{"formula": "NaO₆Ra₂Re", "sg": "Fm3̄m", "xc": "PBEsol", "remark": "without LO-TO splitting", "top optical phonon [cm⁻¹]": 809}
{"formula": "BeCd₃SeTe₃", "sg": "Amm2", "xc": "PBEsol", "remark": "without LO-TO splitting", "top optical phonon [cm⁻¹]": 443}
{"formula": "Br₆C₄", "sg": "C2/m", "xc": "LDA", "calculated band gap [eV]": 3.0}
{"formula": "O₆RuSrTe", "sg": "P312", "case": "-0.75% biaxial strain parallel to (0001)", "xc": "HISS", "largest spin moment on one atom [μB]": 1.393}
{"formula": "CuF₆La", "sg": "R3̄m", "case": "in the unit cell of AcCuF₆", "xc": "PBEsol", "largest spin moment on one atom [μB]": 1.058}
{"formula": "CoMnVS4", "sg": "Cm", "case": "spins up-up-down", "xc": "HSEsol", "largest spin moment on one atom [μB]": 2.712}
{"formula": "BaSn", "sg": "Cmcm", "xc": "PET-OMat-S (machine-learned potential)", "energy relative to the P63/mmc structure [meV/atom]": -177.3}
{"formula": "BaCaSb", "sg": "P4/nmm", "xc": "HSE06", "lowest optical phonon at the zone centre (negative if imaginary) [cm⁻¹]": 26.64}